DFT results

1. antipolar orthorhombic (Pbca) Hf0.5Zr0.5O2 with Ba on 3.12% of the cation sites and compensating vacancies on 1.56% of the O sites, clamped to the polar phase's (001) plane at +2% biaxial strain, in its own lowest orientation, one quasi-random Zr16Hf15BaO63 cell: DFT (r2SCAN) (remark: not checked against measurements) energy above the polar Pca2_1 film -24.7 meV per formula unit
2. tetragonal (P42/nmc) ZrO2 with Al on 12.5% of the cation sites and compensating vacancies on 3.12% of the O sites, clamped to the polar phase's (111) plane at +2% biaxial strain, in its own lowest orientation, one quasi-random Zr28Al4O62 cell: DFT-LDA (remark: the same calculation in r2SCAN+rVV10 missed its lab check; the polar phase is strongly distorted; the tetragonal cell is distorted, and is tetragonal only on average) energy above the polar Pca2_1 film -23.2 meV per formula unit
3. yttrium-doped ZrO2, antipolar orthorhombic phase (Pbca), 12.5% of cation sites doped, 3.12% of oxygen sites vacant as compensation, epitaxial constraint: polar phase (111), biaxial strain 0%, orientation of lowest energy for this phase, 1 SQS, Zr28Y4O62: r²SCAN+rVV10 (remark: not checked against measurements; a more distorted form of the stress-free polar phase is lower) energy above the polar Pca2_1 film -20.0 meV per formula unit
4. monoclinic Hf0.5Zr0.5O2, space group P21/c, doped with gallium (12.5% of cation sites) and containing 3.12% compensating oxygen vacancies, epitaxial constraint: polar phase (001), biaxial strain +2%, orientation of lowest energy for this phase, 1 SQS, Hf14Zr14Ga4O62: DFT-LDA (remark: not checked against measurements; the polar phase is strongly distorted) energy above the polar Pca2_1 film -67.3 meV per formula unit
5. antipolar orthorhombic (Pbca) ZrO2 with Sr on 6.25% of the cation sites and compensating vacancies on 3.12% of the O sites, clamped to the polar phase's (001) plane at 0% biaxial strain, in its own lowest orientation, one quasi-random Zr30Sr2O62 cell: DFT-LDA (remark: not checked against measurements) energy above the polar Pca2_1 film -22.7 meV per formula unit
6. polar orthorhombic (Pca21) HfO2 with Sr on 6.25% of the cation sites and compensating vacancies on 3.12% of the O sites, clamped to the polar phase's (111) plane at +2% biaxial strain, in its own lowest orientation, one quasi-random Hf30Sr2O62 cell: DFT (r2SCAN) (remark: not checked against measurements; the polar phase is strongly distorted; the best-oriented polar phase is strongly distorted) energy above the polar Pca2_1 film 0.0 meV per formula unit
7. t-phase HfO2 (space group P42/nmc) with 6.25 cation% Al and 6.25 cation% Ta, epitaxial constraint: polar phase (001), biaxial strain -2%, orientation of lowest energy for this phase, 1 SQS, Hf28Al2Ta2O64: r²SCAN+rVV10 (remark: this method missed its lab check; the tetragonal cell is distorted, and is tetragonal only on average) energy above the polar Pca2_1 film 22.5 meV per formula unit
8. ZrO2 (T phase, P42/nmc symmetry), lattice-matched to the polar phase's (011) plane under +2% biaxial strain, in its own preferred orientation by energy: DFT-LDA (remark: the same calculation in r2SCAN+rVV10 missed its lab check) energy above the polar Pca2_1 film 40.4 meV per formula unit
9. Ti-substituted Pca2₁ HfO2, 12.5% of cation sites, epitaxial constraint: polar phase (001), biaxial strain 0%, orientation of lowest energy for this phase, 1 SQS, Hf28Ti4O64: DFT (r2SCAN) (remark: not checked against measurements) energy above the polar Pca2_1 film 0.0 meV per formula unit
10. Al- and Nb-codoped o-HfO2 (Pca2₁), Al at 6.25% and Nb at 6.25% of the cation sublattice, epitaxial constraint: polar phase (001), biaxial strain -2%, orientation of lowest energy for this phase, 1 SQS, Hf28Al2Nb2O64: DFT-LDA (remark: not checked against measurements) energy above the polar Pca2_1 film -17.3 meV per formula unit
11. t-Hf0.5Zr0.5O2:Sr (P42/nmc) with 3.12% Sr on the cation sublattice and 1.56% charge-compensating V_O on the O sublattice, epitaxial constraint: polar phase (111), biaxial strain -3%, orientation of lowest energy for this phase, 1 SQS, Zr16Hf15SrO63: DFT-LDA (remark: the same calculation in r2SCAN+rVV10 missed its lab check; the tetragonal cell is distorted, and is tetragonal only on average) energy above the polar Pca2_1 film -16.0 meV per formula unit